compound, symmetry, case, functional, exothermicity of the O2 uptake reaction [eV per molecule], first-step O2 uptake by mass [%]
In4SbTe3, "I4/mmm, no. 139", species: O2, r2SCAN+rVV10, 5.83, 2.5
Ti8C2N3, "C2/m, no. 12", species: O2, r2SCAN meta-GGA, 10.70, 2.3
Mn3As, "Cmcm, no. 63", species: O2, r2SCAN meta-GGA, 7.63, 6.7